ordered In₀.₂₅Ga₀.₇₅P in P3m1, trigonal by PBEsol (remark: doubtful) => ε(0) 12.7
B₄NP₂Sb in P4̄m2, tetragonal by r2SCAN => formation enthalpy 0.06 eV/atom
Sr2TlInBr2Cl4 in P1 by evGW0@r2SCAN => calculated electronic band gap 5.85 eV
Pd3Zn in Pm-3m by PET-OMAD-S (machine-learned potential) => V/N 14.2 Å3/atom